DFT results

[transition-state theory on ωB97M-V//r2SCAN+rVV10] amorphous SiO2 with 4.1 OH per nm², reaction [C2H2N3]* + Ru(EtCp)2 → EtCp* + [C2H2N3]Ru(EtCp) (Ru(EtCp)2 = bis(ethylcyclopentadienyl)ruthenium) at a full inhibitor layer of 1,2,4-triazole (bound by triazole + OH* → C2H2N3* + H2O; 3.4 per nm²), 1.45 nm² cell, gas at 10 Pa (remark: not checked against measurements; a higher saddle may lie on the way; from a constrained structure, not a true saddle; one patch of a glass that a learned potential made; the slab has a lower form; with estimated vibrations): Arrhenius Ea of the reaction from the adsorbed state at 250 °C = 3.38 eV, common logarithm of the forward reaction rate coefficient (per second, from the adsorbed state) at 250 °C = -21.5, log10 of the reactive sticking probability at 250 °C = -32.2
[transition-state theory on PBEsol with r2SCAN+rVV10's prefactor] single Ru atom adsorbed on the Mo(110) surface at a biaxial tensile strain of 1.5% (remark: not checked against measurements): hopping rate per path in the easiest direction at 25 °C = 0.90 s⁻¹, hopping rate per path in the easiest direction at 100 °C = 270 s⁻¹, hopping rate per path in the easiest direction at 250 °C = 180000 s⁻¹, hopping rate per path in the easiest direction at 400 °C = 6.4e+06 s⁻¹
[r²SCAN] baddeleyite-type hafnia, interstitial Hf (Hf_i), N↑ − N↓ equivalent to 1 μB at q = +3 and 0 μB at q = +2 (remark: the host also self-traps holes; such values missed their lab check): full width at half maximum of the emission band at 0 K for hole capture at charge +2 = 0.44 eV
[LDA] Hf0.5Zr0.5O2, tetragonal, S.G. P42/nmc, cation sites 6.25% Al and 6.25% Ta, epitaxially strained to the (001) plane of the polar phase at +2% biaxial strain, in its own lowest-energy orientation, single Hf14Zr14Al2Ta2O64 SQS (remark: the same calculation in r2SCAN+rVV10 missed its lab check; the tetragonal cell is distorted, and is tetragonal only on average): average clamped static dielectric constant = 27.5, ε⊥ at constant strain (4-fold axis in-plane) = 30.8, smallest principal component of the clamped static dielectric tensor = 18.0, intermediate principal value of the clamped static dielectric tensor = 28.9, highest principal static relative permittivity at constant strain = 35.6
[r²SCAN] reduced-density amorphous InGaZnO4 (ρ = 5.53 g cm⁻³), In atom (bonded to 4 O and 1 H; to 5 O without the defect; 1.92 Å from the defect) at an O vacancy holding one H (charge -1; as H on metal; the missing O was bonded to 3 In and 1 Ga; nearest metals Zn at 1.4 Å, In at 1.8 Å, In at 2.3 Å, Ga at 3.0 Å and Ga at 3.5 Å) (remark: not checked against measurements; a learned potential made the glass; metals trap two of the electrons, and in HSE06 such forms are almost never as stable as charge +1; includes a lasting rearrangement of the glass; without the cell's charged background, about 0.2 eV higher per unit of positive charge; with the core hole its sign may differ): In 1s binding energy shift in the initial-state approximation, relative to the In mean in the pristine film = 0.30 eV, initial-state In 1s core-level binding energy shift relative to the same atom in the defect-free structure = 0.55 eV
[LAK + Landauer transport] F at the Σ7 (21-30)[0001] symmetric tilt grain boundary in hcp Ru, substituting for Ru, 1.64 solute atoms per nm² (remark: the same calculation in r2SCAN missed its lab check on pure metals' clean boundaries): solute-induced increase in specific grain boundary resistance = 0.084 fΩ m², RA = 0.664 fΩ m², average reflection probability R = 49.4 %, areal Landauer conductance = 0.7439 ×10¹⁵ S/m²
[ωB97M-V//ωB97X-D3(BJ)] gas-phase electron-impact dissociative ionization CHF2OCH3 + e⁻ → H⁺ + CH3OCF2 + 2e⁻, parent molecule: difluoromethyl methyl ether: thermodynamic threshold (T = 0 K) = 17.86 eV
[rev-vdW-DF2] clean, 2×1-reconstructed (001) face of silicon, band of the Ge-Si stretch of SiH3 bonded to Ge (mixed with the motion of the slab's own bonds; one mode per cell) at the reacting site after the step SiH4(g) → SiH3* + H* (at neighbouring atoms of two dimers in one row (bare Ge and bare Ge)), supercell cross-section 2.4 nm² (remark: the product may have lower forms): mean bond distance of the stretching bonds = 2.387 Å
[LAK on r2SCAN geometries] amorphous In-Ga-Zn-O (In:Ga:Zn = 1:3:2), O atom (bonded to 2 In and 1 Ga at 1.82 to 2.10 Å), undefected host, quenched structure no. 1 (remark: such values missed their lab check; a learned potential made the glass): C_Q(¹⁷O) = 4.89 MHz
[harmonic transition-state theory on r2SCAN+rVV10//rev-vdW-DF2] surface reaction CH3F_ads → CH3_ads + F_ads on single-crystal W(110) (remark: the same calculation in rev-vdW-DF2 missed its lab check on barriers): log10 of the forward rate constant in s⁻¹ at 200 °C = 5.5, log10 of the forward rate constant in s⁻¹ at 300 °C = 6.9, log10 of the forward rate constant in s⁻¹ at 400 °C = 7.9, log10 of the reverse rate constant in s⁻¹ at 300 °C, per site at unit coverages = -14.4, log₁₀ of the surface reaction probability per collision from the gas phase at 300 °C = -4.2
[ωB97M-V//ωB97X-D3(BJ)] the gas-phase dissociation WOBr2⁻ → WBr2⁻ + O (remark: not checked against measurements; a ground state's spin is unsure): dissociation energy at 0 K = 7.64 eV
[RPBE on rescaled rev-vdW-DF2 geometries] Br in place of one Si atom in the top plane of the Si-terminated MnP-type RhSi(011) surface, axes b < a < c (remark: the same calculation in rev-vdW-DF2 missed its lab check on pure metals; reference state: a whole plane shifted sideways, so it may depend on the slab's size): solute segregation energy (zero at the corresponding site 4.2 Å deep, negative where this site is more stable) = -2.99 eV